Relaxed structures from a DFT study of the gas-phase protolysis Ta(CH3)3Cl2 + HI → Ta(CH3)3ClI + HCl

They can include metastable forms and fragments. Learned potentials proposed many of the starting structures.

A free molecule (3 C, 1 Cl, 9 H, 1 I and 1 Ta atoms, singlet), relaxed in ωB97X-D3(BJ):
15
pbc="F F F"
Ta 0.002 -0.012 0.014
C 2.052 0.335 0.527
H 2.244 1.42 0.443
H 2.694 -0.171 -0.216
H 2.334 -0.001 1.534
C -1.457 1.514 0.374
H -1.553 2.212 -0.471
H -2.437 1.045 0.566
H -1.178 2.081 1.279
C -0.58 -1.836 -0.946
H -1.437 -1.613 -1.606
H 0.25 -2.18 -1.588
H -0.861 -2.645 -0.257
Cl 0.45 0.867 -2.088
I -0.524 -1.017 2.434
